AM05 gives monoclinic InAlN2 (Cm) (+3.6% uniaxial strain along [010]) a theoretical VBM–CBM gap of 1.1 eV. As measured, Al0.5In0.5N (alloy, wurtzite, P63mc) has an optical gap of 2.56 eV (film, sputtered on sapphire, degenerate n-type 10^20-10^21 cm-3, Burstein-Moss shifted).
PBEsol predicts that monoclinic LaY5Ta2O14 (C2/m) has an a of 7.327 angstrom, a b-axis lattice constant of 10.53 angstrom, a cell parameter along the c axis of 7.494 angstrom, a ρ of 6.716 g/cm^3, a mean NN distance of 2.087 angstrom and a β (conventional cell) of 90.04 °.